Computed values

r²SCAN+rVV10 run on BiAsSe3 [R3m] finished: electron DOS mass m_de = 0.25 m0, conduction-band effective DOS at 300 K = 3.1e+18 cm⁻³, gap to the next-higher conduction band = 0.75 eV, m_h* = 0.49 m0, m_dh* = 1.2 m0, 300 K effective density of valence-band states N_V = 3.4e+19 cm⁻³
r²SCAN run on InO6Sr2Ta [C2/m] finished: electron DOS mass m_de = 0.64 m0, conduction-band effective DOS at 300 K = 1.3e+19 cm⁻³, gap to the next-higher conduction band = 0.35 eV, m_h* = 2.6 m0, m_dh* = 6.1 m0, 300 K effective density of valence-band states N_V = 3.7e+20 cm⁻³
r²SCAN run on Cu3Ga3Se8Si [P-4] finished: electron DOS mass m_de = 0.15 m0, conduction-band effective DOS at 300 K = 1.5e+18 cm⁻³, gap to the next-higher conduction band = 0.73 eV, m_h* = 1.0 m0, m_dh* = 2.3 m0, 300 K effective density of valence-band states N_V = 8.9e+19 cm⁻³
r²SCAN+U run on NaNb2WO8 [P-1] finished: electron DOS mass m_de = 1.3 m0, conduction-band effective DOS at 300 K = 3.9e+19 cm⁻³, spacing of the two lowest conduction bands in the spin channel of the CBM = 0.32 eV, m_h* = 2.5 m0, m_dh* = 5.3 m0, 300 K effective density of valence-band states N_V = 3e+20 cm⁻³
r²SCAN run on SrTa2O6 [P-31m] finished: electron DOS mass m_de = 4.3 m0, conduction-band effective DOS at 300 K = 2.2e+20 cm⁻³, gap to the next-higher conduction band = 0.05 eV, m_h* = 2.9 m0, m_dh* = 9.5 m0, 300 K effective density of valence-band states N_V = 7.3e+20 cm⁻³
HSE06 run on BaCoF6Sr [P-31c] finished: electron DOS mass m_de = 31 m0, conduction-band effective DOS at 300 K = 4.4e+21 cm⁻³, m_dh* = 32 m0, 300 K effective density of valence-band states N_V = 4.5e+21 cm⁻³
r²SCAN+rVV10 run on C10H24N2O4 [C2/m] finished: electron DOS mass m_de = 5.2 m0, conduction-band effective DOS at 300 K = 3e+20 cm⁻³, gap to the next-higher conduction band = 0.81 eV, m_h* = 5.9 m0, m_dh* = 14 m0, 300 K effective density of valence-band states N_V = 1.3e+21 cm⁻³
r²SCAN+rVV10 run on C3H7ClN8 [P-1] finished: electron DOS mass m_de = 6.3 m0, conduction-band effective DOS at 300 K = 4e+20 cm⁻³, gap to the next-higher conduction band = 0.29 eV, m_h* = 34 m0, m_dh* = 20 m0, 300 K effective density of valence-band states N_V = 2.3e+21 cm⁻³
r²SCAN run on Na5O6Os [C2/m] finished: electron DOS mass m_de = 6.1 m0, conduction-band effective DOS at 300 K = 3.8e+20 cm⁻³, spacing of the two lowest conduction bands in the spin channel of the CBM = 0.02 eV, m_h* = 6.1 m0, m_dh* = 9.8 m0, 300 K effective density of valence-band states N_V = 7.8e+20 cm⁻³
r²SCAN run on Cl5O6Si2Y3 [C2/m] finished: electron DOS mass m_de = 3.2 m0, conduction-band effective DOS at 300 K = 1.5e+20 cm⁻³, gap to the next-higher conduction band = 0.19 eV, m_h* = 5.1 m0, m_dh* = 5.4 m0, 300 K effective density of valence-band states N_V = 3.2e+20 cm⁻³
r²SCAN+rVV10 run on BaP4Te2 [Pnma] finished: electron DOS mass m_de = 0.59 m0, conduction-band effective DOS at 300 K = 1.2e+19 cm⁻³, gap to the next-higher conduction band = 0.02 eV, m_h* = 0.71 m0, m_dh* = 2.0 m0, 300 K effective density of valence-band states N_V = 7.4e+19 cm⁻³
r²SCAN+U run on NiRhF6 [Fm-3m] finished: electron DOS mass m_de = 14 m0, conduction-band effective DOS at 300 K = 1.3e+21 cm⁻³, spacing of the two lowest conduction bands in the spin channel of the CBM = 1.47 eV, exchange splitting between the conduction band minima of the two spin channels = 1.35 eV, m_h* = 4.9 m0, m_dh* = 10 m0
r²SCAN run on B2Cl2Er2O5 [Pbam] finished: electron DOS mass m_de = 1.4 m0, conduction-band effective DOS at 300 K = 4.1e+19 cm⁻³, gap to the next-higher conduction band = 0.00 eV, m_h* = 18 m0, m_dh* = 15 m0, 300 K effective density of valence-band states N_V = 1.5e+21 cm⁻³
r²SCAN+rVV10 run on Ba4Tb2Cd3S10 [Cmc21] finished: electron DOS mass m_de = 0.57 m0, conduction-band effective DOS at 300 K = 1.1e+19 cm⁻³, gap to the next-higher conduction band = 0.00 eV, m_h* = 1.5 m0, m_dh* = 2.3 m0, 300 K effective density of valence-band states N_V = 8.6e+19 cm⁻³
r²SCAN run on Ca2Mg2CuP3 [P63/mmc] finished: electron DOS mass m_de = 1.1 m0, conduction-band effective DOS at 300 K = 3e+19 cm⁻³, gap to the next-higher conduction band = 0.00 eV, m_h* = 0.41 m0, m_dh* = 1.1 m0, 300 K effective density of valence-band states N_V = 3e+19 cm⁻³
r²SCAN run on CsPF6 [R-3] finished: electron DOS mass m_de = 0.55 m0, conduction-band effective DOS at 300 K = 1e+19 cm⁻³, gap to the next-higher conduction band = 1.99 eV, energy separation ΔE to the next valence band = 0.00 eV